Within r2SCAN+U, MnV3O8 (Cm) (at a temperature of 300 K) is found to have a frequency at which the normalised accumulated lattice thermal conductivity for 100 nm crystallites reaches 50% of 83 cm-1 and a frequency at which the normalised accumulated lattice thermal conductivity for 100 nm crystallites reaches 90% of 299 cm-1.

YPS4 (I4_1/acd) (at a temperature of 300 K) was studied in r²SCAN, where its frequency at which the normalised accumulated lattice thermal conductivity for 100 nm crystallites reaches 50% equals 42 cm-1 and its frequency at which the normalised accumulated lattice thermal conductivity for 100 nm crystallites reaches 90% equals 104 cm-1.

BiInTe (Pnma) (at a temperature of 600 K) was studied in r2SCAN+rVV10, where its frequency at which the normalised accumulated lattice thermal conductivity for 100 nm crystallites reaches 50% equals 28 cm-1 and its frequency at which the normalised accumulated lattice thermal conductivity for 100 nm crystallites reaches 90% equals 52 cm-1.

LuBi2O4Br (P4/mmm) (at a temperature of 300 K) was studied in r²SCAN, where its frequency at which the normalised accumulated lattice thermal conductivity for 100 nm crystallites reaches 50% equals 71 cm-1 and its frequency at which the normalised accumulated lattice thermal conductivity for 100 nm crystallites reaches 90% equals 325 cm-1.

Within r2SCAN+rVV10, ZnMnCr4Te8 (F-43m) (at a temperature of 600 K) is found to have a frequency at which the normalised accumulated lattice thermal conductivity for 100 nm crystallites reaches 50% of 44 cm-1 and a frequency at which the normalised accumulated lattice thermal conductivity for 100 nm crystallites reaches 90% of 84 cm-1.

Within r²SCAN, RbLaO2 (R-3m) (at a temperature of 600 K) is found to have a frequency at which the normalised accumulated lattice thermal conductivity for 100 nm crystallites reaches 50% of 84 cm-1 and a frequency at which the normalised accumulated lattice thermal conductivity for 100 nm crystallites reaches 90% of 229 cm-1.

LaVO4 (I4_1/a) (at a temperature of 600 K) was studied in r²SCAN, where its frequency at which the normalised accumulated lattice thermal conductivity for 100 nm crystallites reaches 50% equals 79 cm-1 and its frequency at which the normalised accumulated lattice thermal conductivity for 100 nm crystallites reaches 90% equals 371 cm-1.

Within r2SCAN+U, In2CrF6 (P-1) (at a temperature of 300 K) is found to have a frequency at which the normalised accumulated lattice thermal conductivity for 100 nm crystallites reaches 50% of 55 cm-1 and a frequency at which the normalised accumulated lattice thermal conductivity for 100 nm crystallites reaches 90% of 292 cm-1.

Within r²SCAN, BeAs2 (C2/c) (at a temperature of 600 K) is found to have a frequency at which the normalised accumulated lattice thermal conductivity for 100 nm crystallites reaches 50% of 86 cm-1 and a frequency at which the normalised accumulated lattice thermal conductivity for 100 nm crystallites reaches 90% of 184 cm-1.

BaCaMgSbP (Cmc2_1) (at a temperature of 600 K) was studied in r2SCAN+rVV10, where its frequency at which the normalised accumulated lattice thermal conductivity for 100 nm crystallites reaches 50% equals 48 cm-1 and its frequency at which the normalised accumulated lattice thermal conductivity for 100 nm crystallites reaches 90% equals 171 cm-1.

LaYO2Te (I4mm) (at 600 K) was studied in r²SCAN, where its frequency at which the normalised accumulated lattice thermal conductivity for 100 nm crystallites reaches 50% equals 87 cm-1 and its frequency at which the normalised accumulated lattice thermal conductivity for 100 nm crystallites reaches 90% equals 399 cm-1.

Within r²SCAN, CuZnPdO4 (Imma) (at a temperature of 600 K) is found to have a frequency at which the normalised accumulated lattice thermal conductivity for 100 nm crystallites reaches 50% of 84 cm-1 and a frequency at which the normalised accumulated lattice thermal conductivity for 100 nm crystallites reaches 90% of 258 cm-1.